We ran HSE06 hybrid DFT on H on P's site in InAl3P4 (P-43m) (an ordered alloy) and found that its nearest-neighbor H-Al distance (charge state -2) is 1.57 Å and its Δr(H) from the lattice site, q = -2 is 1.11 Å.